DFT results

formula; symmetry; system; method; remark; result
Pd3PtMg2; Cmmm; (010) slab, film thickness 18.2 Å; HSE06; doubtful: it includes the strain energy of another functional's geometry; surface energy 1.3 J/m2
ZnAgSrSi2; I-4m2; (100) slab, film thickness 4.3 Å; MACE-MPA-0 (machine-learned potential); -; surface energy 0.9 J/m2
AuAgRb2H6; I4/mmm; (100) slab, film thickness 11.7 Å; PBEsol; -; ionization potential 4.3 eV
Ta2Ti4C5; C2/m; (110) slab, film thickness 13.3 Å; r²SCAN; -; density of states within about 0.2 eV of the Fermi level 0.414 states/eV per atom